Computed values

compound	space group	system	theory	remark	result
AlCoIrMn	F4̄3m	neutral Al vacancy defect (v(Al)), 32 atoms per supercell, pure elements as reference	TM	doubtful: it includes the strain energy of another functional's geometry	defect formation energy 4.58 eV
ZnAu₂Mn(110)	Fm3̄m	4.4 Å thick layer	DFT (PBEsol)	-	work function φ 4.60 eV
potassium niobium oxide (KNbO₃)	Amm2	Se-on-Nb substitution (Se(Nb)), sublattice concentration 1/6	DFT-LDA	doubtful	total magnetic moment per cell 0.168 Bohr magnetons; largest single-site spin moment (m_max) 0.036 Bohr magnetons
AlInPSb	P3m1	-	PET-OMAD-S (machine-learned potential)	-	B0 56 GPa